Compound	Case	Theory	Remark	Result
atomic fluorine adsorbed on the GaAs(110) surface with one OH on each topmost Ga atom and one H on each topmost As atom	coverage 0.74 per nm²	rev-vdW-DF2//r2SCAN+rVV10	not checked against measurements; a self-trapped state could be lower; the gap nearly closes, so it's sensitive to the cell and method; the surface is metastable, as it has a lower form; at best metastable, as a reacted form is lower in r2SCAN+rVV10; a bond of the surface opens	E$_{slab}$+ads − E$_{slab}$ − E$_{ads}$,free -3.49 eV; E$_{ad}$ referenced to 0.5 F$_{2}$ -2.31 eV
I(ads) on Al$_{3}$Sc(111), Al/Sc-terminated	-	RPBE//rev-vdW-DF2	the same calculation in rev-vdW-DF2 missed its lab check	chemisorption or physisorption energy (negative if bound) -2.51 eV; energy of formation from HI(g) and H$_{2}$(g) -1.48 eV
WOCl adsorbed on the W(110) surface	-	RPBE//rev-vdW-DF2	the same calculation in rev-vdW-DF2 missed its lab check	chemisorption or physisorption energy (negative if bound) -5.34 eV; formation energy relative to W(s), HCl(g), H$_{2}$O(g) and H$_{2}$(g) -1.95 eV
SiHCl$_{3}$ adsorption complex on clean Ni(111)	coverage 1.20 per nm², intact	rev-vdW-DF2	the same calculation in r2SCAN+rVV10 missed its lab check; at best metastable, as a reacted form is lower in r2SCAN+rVV10	E$_{slab}$+ads − E$_{slab}$ − E$_{ads}$,free -0.43 eV
Ru(acac)3 on the Si-covered Ru(0001) surface (Si coverage 15.7 nm⁻²)	1.59 nm² cell, acac: acetylacetonate	RPBE//rev-vdW-DF2	the same calculation in rev-vdW-DF2 missed its lab check on clean surfaces; the search may have missed a lower arrangement of the layer	chemisorption or physisorption energy (negative if bound) 0.61 eV
SiCl$_{4}$ on Ge(100)-(2×1) with each dimer atom capped by a single H	coverage 0.78 per nm², intact	r2SCAN+rVV10	not checked against measurements	E$_{slab}$+ads − E$_{slab}$ − E$_{ads}$,free -0.34 eV
AlH$_{3}$(N(CH$_{3}$)$_{3}$)* on mixed Al/Ir-terminated IrAl(110)	-	RPBE//rev-vdW-DF2	the same calculation in rev-vdW-DF2 missed its lab check	chemisorption or physisorption energy (negative if bound) -2.75 eV; formation energy relative to Al(s), CH$_{4}$(g), NH$_{3}$(g) and H$_{2}$(g) 0.62 eV
CH$_{2}$CO adsorbed on the Pt(111) surface	-	RPBE//rev-vdW-DF2	the same calculation in rev-vdW-DF2 missed its lab check	chemisorption or physisorption energy (negative if bound) -1.09 eV; ΔE$_{f}$ (vs. CH$_{4}$(g), H$_{2}$O(g), H$_{2}$(g)) 2.86 eV
HfCl$_{4}$ on amorphous SiO$_{2}$ with 4.1 Si-CH$_{3}$ groups/nm²	coverage 0.69 per nm², intact	rev-vdW-DF2//r2SCAN+rVV10	not checked against measurements; one small patch, and a learned potential made the glass; at best metastable, as a reacted form is lower in r2SCAN+rVV10	E$_{slab}$+ads − E$_{slab}$ − E$_{ads}$,free -0.76 eV
SF$_{4}$ adsorbed on the hydroxylated α-Al$_{2}$O$_{3}$ (0001) surface (15.3 bridging OH nm⁻²)	coverage 0.73 per nm², intact	r2SCAN+rVV10	not checked against measurements	E$_{slab}$+ads − E$_{slab}$ − E$_{ads}$,free -0.80 eV
surface-bound Al(CH$_{3}$)ClI on aluminum-terminated Al$_{3}$Ti(110)	-	rev-vdW-DF2	this method missed its lab check; some starts fell apart, so it may be short-lived	chemisorption or physisorption energy (negative if bound) -1.89 eV; E$_{f}$ [Al(s)/CH$_{4}$(g)/HCl(g)/HI(g)/H$_{2}$(g) references] -3.30 eV
CH$_{3}$CH$_{2}$CHCH$_{2}$ adsorbed on the Mo(110) surface	-	r2SCAN+rVV10//rev-vdW-DF2	the same calculation in rev-vdW-DF2 missed its lab check	chemisorption or physisorption energy (negative if bound) -2.16 eV; energy of formation from CH$_{4}$(g) and H$_{2}$(g) 1.73 eV